Calculated properties

Crystal  System  Theory  Remark  εxx^∞ (x ⊥ c)  out-of-plane optical dielectric constant (parallel to c)
Zn-Zr co-doped wurtzite AlN with 16.7% Zn and 16.7% Zr on the cation sites  (0001)-oriented film at +2% biaxial strain, single Al32Zn8Zr8N48 special quasirandom structure  r2SCAN+rVV10  this method missed its lab check  5.27  5.46
Ca-Ta co-doped wurtzite AlN with 25% Ca and 12.5% Ta on the cation sites  unstressed, disorder represented by a single Al30Ca12Ta6N48 quasirandom cell  r2SCAN+rVV10  this method missed its lab check  5.08  5.27
wurtzite Al0.75Sc0.25N with Ca on 2.08% of the cation sites and Hf on 2.08% of the cation sites  stress-free, one quasi-random Al34Sc12HfCaN48 cell  r2SCAN+rVV10  this method missed its lab check  4.88  5.09
wurtzite AlN with Ca on 16.7% of the cation sites and Zr on 16.7% of the cation sites  stress-free, one quasi-random Al32Ca8Zr8N48 cell  DFT-PBEsol  the same calculation in r2SCAN+rVV10 missed its lab check  5.60  5.81
GaN (wurtzite), Sc content 8.33% of cation sites  (0001)-oriented film at +3% biaxial strain, single Ga44Sc4N48 special quasirandom structure  DFT-r2SCAN  the same calculation in r2SCAN+rVV10 missed its lab check  5.74  5.72
Ca-Zr co-doped wurtzite GaN with 12.5% Ca and 12.5% Zr on the cation sites  unstressed, disorder represented by a single Ga36Ca6Zr6N48 quasirandom cell  DFT (LDA)  the same calculation in r2SCAN+rVV10 missed its lab check  6.28  6.47
Be-Ge co-doped wurtzite AlN with 25% Be and 25% Ge on the cation sites  unstressed, disorder represented by a single Al24Be12Ge12N48 quasirandom cell  DFT-r2SCAN  the same calculation in r2SCAN+rVV10 missed its lab check  4.62  4.79
wurtzite Al0.67Sc0.33N with substitutional Mg (4.17% of cations) and substitutional O (4.17% of anions)  unstressed, disorder represented by a single Al30Sc16Mg2N46O2 quasirandom cell  DFT (LDA)  the same calculation in r2SCAN+rVV10 missed its lab check  5.30  5.61